First-principles data

HSE06 predicts that the (10-10) surface of Ti4Ru (R-3m) (6.4 Å film) has a work function of 3.4 eV.

HISS predicts that the ZrTi2VN4(11-20) surface (R-3m, #166) (7.5 Å thick film) has a work function of 2.7 eV.